Compound & Case & Theory & Remark & Result \\
\hline
V_O + NH complex near the a-HfO$_{2}$/a-In$_{2}$O$_{3}$ interface & 5.4 Å into the amorphous HfO2 from interface 1 & HSE06 & one site in one model; a nearby site is lower; a lower state of another sort isn't counted; a lower structure may be missing; not checked against measurements & binding energy (positive if bound) relative to a free NH radical (Fermi level at the CBM of amorphous In2O3) 3.91 eV \\
vacant O site with NH introduced, located close to where amorphous SiO$_{2}$ meets amorphous InGaZnO$_{4}$ in model 2 & 1.3 Å into the amorphous InGaZnO4 from interface 2 & r2SCAN & one site in one model; a lower structure may be missing; the passivant doesn't stay bonded at the defect; includes a wider rearrangement of the stack; an unsure charge correction; not checked against measurements & binding energy (positive if bound) relative to a free NH radical (Fermi level at the VBM of amorphous InGaZnO4) 2.33 eV \\
an O vacancy with added NH near the interface of amorphous HfO2 on amorphous InGa3Zn2O8 & 0.7 Å into the amorphous InGa3Zn2O8 from interface 1 & HSE06 & one site in one model; a nearby site is lower; a lower state of another sort isn't counted; a lower structure may be missing; not checked against measurements & binding energy (positive if bound) relative to a free NH radical (Fermi level at the CBM of amorphous InGa3Zn2O8) 3.95 eV \\
an O vacancy with added NH near the interface of amorphous Al2O3 on amorphous InGaZnO4 & 6.4 Å into the amorphous InGaZnO4 from interface 1 & r2SCAN & one site in one model; not checked against measurements & binding energy (positive if bound) relative to a free NH radical (charge 0 before and after) 3.61 eV \\